First-principles data

## η-Ni$_{2}$OTi$_{4}$, F-on-O substitution, substituted fraction x = 1/4
hybrid DFT (HSE06) results
substitution energy: 2.13 eV

## Cs4Na4Tl4BiSb3 [R3m]
PET-MAD-S 1.6 (machine-learned potential) results
shear modulus (Hill average): 7.17 GPa
Young's modulus (Hill average): 18.39 GPa
elastic constant C11: 28.32 GPa
elastic constant C12: 16.90 GPa
elastic constant C13: 5.52 GPa
elastic constant C33: 20.54 GPa

## BeCs$_{2}$O$_{2}$(010) [C2/m], 11.7 Å thin film
hybrid DFT (HSE06) results
electron affinity: 0.83 eV

## ordered Hf$_{0.375}$Zr$_{0.625}$N [R$\bar{3}$m]
DFT-PBEsol results
density of states within about 0.4 eV of the Fermi level: 0.316 states/eV per atom

## CoPTi(010) [Pnma], 5.3 Å thin film
hybrid DFT (HSE06) results
work function: 4.28 eV

## Ir$_{3}$La$_{2}$PdSi$_{4}$ [P$\bar{4}$m2], neutral vacancy on the La sublattice, 30-atom supercell
DFT (r2SCAN) results
density of states within about 0.4 eV of the Fermi level: 0.572 states/eV per atom

## In4AlP4As [I-4m2], (100) surface, 6.2 Å film
HSE03 results
calculated smallest direct gap: 1.310 eV

## UCu2As2 [P-3m1], P substituting for As, 1 in 18
DFT (r2SCAN) results
density of states within about 0.4 eV of the Fermi level: 0.556 states/eV per atom
spin polarisation near the Fermi level: 60.67 %
net spin moment of the cell: 18.54 μB
largest spin moment on one atom: 2.078 μB